DFT results

ωB97M-V/SMD//B3LYP-D4 run on first transition state in the aqueous cleavage of the Si-C bond of Si(OH)2F-CH2SiH3 (a cluster model of SiC or SiCO) by NH2O⁻, 3 further explicit waters, etchant at 1 mol/L, associative path; at this point: Si-O forms and 2 H transfers finished: Si-C WBO (bond to leaving group) = 0.76, IAO partial charge of the central Si = 1.81 e, leaving C atom charge (IAO) = -1.11 e, Wiberg bond order of the Si–O bond being formed = 0.30